compound	symmetry	system	expt.	functional	result
Be3As4Se	P-4m2	-	-	DFT-r2SCAN	volumetric mass density 4.56 g cm⁻³; energy above the convex hull of competing phases 30 meV per atom; cohesion energy 3.56 eV/atom
trivanadium pentoxide	P-1, No. 2	-	V3O5 (low-temperature phase, P2/c): density = 4.72 g/cm³ (298 K, calculated from X-ray cell)	r2SCAN+U	volumetric mass density 4.69 g cm⁻³; energy above the convex hull of competing phases -10 meV per atom
Fe14 Mg1 Ni10 O32	C2/m, No. 12	-	-	DFT-r2SCAN	volumetric mass density 5.52 g cm⁻³; energy above the convex hull of competing phases 34 meV per atom; cohesion energy 5.14 eV/atom
Sc2In2N3	P-3m1	no spin	-	DFT-r2SCAN	volumetric mass density 6.19 g cm⁻³; cohesion energy 5.07 eV/atom; DOS at E_F 0.033 per eV per atom
In2 Sb1 Se5	C2/m, No. 12	-	-	r2SCAN+rVV10	volumetric mass density 5.44 g cm⁻³; energy above the convex hull of competing phases 103 meV per atom; cohesion energy 3.11 eV/atom; DOS at E_F 0.15 per eV per atom
Ca7 H23 Ni20	I4/mmm, No. 139	-	-	DFT-PBEsol	volumetric mass density 5.46 g cm⁻³
IrZn2Sb	P42nm	-	-	r2SCAN+rVV10	volumetric mass density 9.58 g cm⁻³; cohesion energy 3.53 eV/atom; DOS at E_F 0.024 per eV per atom
Ge1 Ti2 Zn3	Cmcm, No. 63	-	-	DFT-r2SCAN	volumetric mass density 6.78 g cm⁻³; cohesion energy 3.30 eV/atom; DOS at E_F 0.407 per eV per atom
Li1 Mo1 O3	R3c, No. 161	-	-	DFT-r2SCAN	volumetric mass density 4.90 g cm⁻³; energy above the convex hull of competing phases 68 meV per atom; cohesion energy 5.34 eV/atom; DOS at E_F 0.29 per eV per atom
Cu1 Fe1 Mg1 O5 Ti1	P21, No. 4	-	-	r2SCAN+U	volumetric mass density 4.45 g cm⁻³; energy above the convex hull of competing phases 81 meV per atom
Cs4 Cu1 Ga1 Te4	I222, No. 23	-	-	r2SCAN+rVV10	volumetric mass density 4.70 g cm⁻³; energy above the convex hull of competing phases 21 meV per atom; cohesion energy 3.00 eV/atom
WGa9	Cm	-	-	DFT-r2SCAN	volumetric mass density 6.91 g cm⁻³; energy above the convex hull of competing phases 73 meV per atom; cohesion energy 3.32 eV/atom; DOS at E_F 0.15 per eV per atom
Co1 Fe5 Ga2	Pn-3m, No. 224	-	-	DFT-r2SCAN	volumetric mass density 8.26 g cm⁻³; energy above the convex hull of competing phases 62 meV per atom; cohesion energy 4.31 eV/atom; DOS at E_F 1.01 per eV per atom
manganese(II) bromide	P-3m1, No. 164	-	MnBr2 (hexagonal, P-3m1): density = 4.39 g/cm³	r2SCAN+U+rVV10	volumetric mass density 4.48 g cm⁻³; energy above the convex hull of competing phases 15 meV per atom
Cl1 H2 N1 Rb2	Pmmn, No. 59	-	-	r2SCAN+rVV10	volumetric mass density 3.28 g cm⁻³; energy above the convex hull of competing phases 17 meV per atom; cohesion energy 3.11 eV/atom
LaY2P3	C2/m	-	-	r2SCAN+rVV10	volumetric mass density 4.66 g cm⁻³; energy above the convex hull of competing phases 19 meV per atom